Compound  Symmetry  Theory  Result
AlInGa2N3As  Cm, monoclinic  hybrid DFT (HSE06)  computed band gap 0.97 eV
Rb2ZnSiTe4  I-42m, tetragonal  DFT (r2SCAN)  hole mass (harmonic mean over directions) 0.721 m_e